{"formula": "CdCsMg₃Sb₃", "sg": "Pmm2", "xc": "DFT (PBEsol)", "remark": "without LO-TO splitting", "highest zone-center phonon [cm-1]": 261}
{"formula": "CuY", "sg": "Cmcm", "xc": "BEEF-vdW", "density of states within about 0.2 eV of the Fermi level [states/eV per atom]": 0.906, "mean Fermi velocity [10⁵ m/s]": 3.001}
{"formula": "CdZnS2", "sg": "P3m1", "case": "+2% biaxial strain in the (0001) plane", "xc": "PBE0@PBE", "calculated band gap [eV]": 3.16}
{"formula": "C₆H₉N₃S₂", "sg": "P2₁", "case": "+2.4% biaxial strain parallel to (001)", "xc": "HSE12", "calculated band gap [eV]": 3.31}
{"formula": "AlGaSe₃", "sg": "Cmc2₁", "xc": "r2SCAN+D4", "remark": "doubtful: it includes the strain energy of another functional's geometry", "formation energy [eV/atom]": -0.83}
{"formula": "WRu", "sg": "Pmma", "xc": "DFT (PBEsol)", "volume [Å³/atom]": 14.5}
{"formula": "Be₄Cd₂Se₃Te₃", "sg": "P3m1", "case": "+0.8% biaxial strain parallel to (0001)", "xc": "DFT (PBEsol)", "energy relative to the unstrained cell [meV/atom]": 0.882, "mean in-plane stress, positive in tension [GPa]": 0.838}
{"formula": "Li₈O₈SnTi", "sg": "Amm2", "xc": "mBJ", "calculated band gap [eV]": 5.36}
{"formula": "CoNi₂RhRu₂", "sg": "Cm", "case": "under 8 GPa", "xc": "hybrid DFT (HSE06)", "calculated band gap [eV]": 0.00}
{"formula": "HgMgTe₆Zn₄", "sg": "P3m1", "xc": "DFT (PBEsol)", "volume [Å³/atom]": 29.8}
{"formula": "ordered Hf₀.₇₅Ti₀.₂₅Fe₂", "sg": "R3m", "case": "+0.75% biaxial strain parallel to (101̄0)", "xc": "DFT (PBEsol)", "remark": "doubtful", "density of states within about 0.4 eV of the Fermi level [states/eV per atom]": 0.950, "spin polarisation near the Fermi level [%]": -11.50, "largest spin moment on one atom [μB]": 1.781, "energy relative to the unstrained cell [meV/atom]": 1.512, "mean in-plane stress, positive in tension [GPa]": 2.409}
{"formula": "Co₄Fe₃Si", "sg": "I4/mmm", "xc": "PET-OMat-S (machine-learned potential)", "bulk modulus [GPa]": 180}
{"formula": "CdO", "sg": "Pm-3m", "xc": "DFT (r2SCAN)", "lattice constant a [Å]": 2.900, "density [g/cm³]": 8.744, "mean distance to the nearest neighbour [Å]": 2.511, "shortest distance from Cd to its first shell of neighbours [Å]": 2.511, "longest distance from Cd to its first shell of neighbours [Å]": 2.511, "experimental value": "CdO (cubic, Fm-3m): density 8150 kg/m³ (298 K)"}
{"formula": "SeO2", "sg": "P212121", "case": "+3.6% shear strain between [100] and [001]", "xc": "r2SCAN+D3(BJ)", "energy relative to the unstrained cell [meV/atom]": 1.020, "shear stress [GPa]": 0.597}
{"formula": "CdPb₅SeTe₅", "sg": "P3m1", "case": "-0.8% biaxial strain parallel to (0001)", "xc": "DFT (PBEsol)", "hole mass (harmonic mean over directions) [m_e]": 0.186, "energy relative to the unstrained cell [meV/atom]": 0.826, "mean in-plane stress, positive in tension [GPa]": -0.510}
{"formula": "MoSe₆Te₂W₃", "sg": "Pmm2", "case": "[010], [001] shear strain component = +2.25%", "xc": "r2SCAN+D3(BJ)", "mean distance to the nearest neighbour [Å]": 2.560, "shortest distance from Se to its first shell of neighbours [Å]": 2.520, "longest distance from Se to its first shell of neighbours [Å]": 2.546}
{"formula": "TiV4Mo", "sg": "F-43m", "xc": "PET-OMat-S (machine-learned potential)", "volume [Å³/atom]": 14.5}
{"formula": "AgCo₂Cu₄Ti", "sg": "Pmm2", "xc": "DFT (r2SCAN)", "magnetic moment [μB/atom]": 0.28}
{"formula": "C₂N₂", "sg": "Pbca", "case": "under 2 GPa", "xc": "DFT (LDA)", "hole mass (harmonic mean over directions) [m_e]": 2.748}
{"formula": "Br₁₂OsS₂", "sg": "C2/m", "xc": "HISS", "magnetic moment [μB/atom]": 0.13}
{"formula": "CSi₁₃", "sg": "I4̄m2", "xc": "PET-OMat-S (machine-learned potential)", "volume [Å³/atom]": 18.8}
{"formula": "Ruddlesden-Popper Ba2SnO4", "sg": "I4/mmm", "case": "+1.5% shear strain between [110] and [001]", "xc": "hybrid DFT (HSE06)", "calculated smallest direct gap [eV]": 4.790, "energy relative to the unstrained cell [meV/atom]": 0.537, "shear stress [GPa]": 0.696}
{"formula": "NbS", "sg": "P-6m2", "case": "+2.25% biaxial strain in the (0001) plane", "xc": "DFT (r2SCAN)", "strain normal to the (0001) plane [%]": -1.418}
{"formula": "Al₃Ir₂Nb", "sg": "P4/mmm", "case": "lattice fixed to that of NbNi₂Al₃", "xc": "DFT (LDA)", "density of states within about 0.2 eV of the Fermi level [states/eV per atom]": 0.218}